Computed values

triclinic C24H28N2 (space group P-1) was studied in HSE, where its computed bandgap equals 2.3 eV.